## FeAg2Al3Ga3 (P-62m)
MACE-MPA-0 (machine-learned potential) results
lowest zone-center optical phonon frequency (negative if imaginary): 47.05 cm-1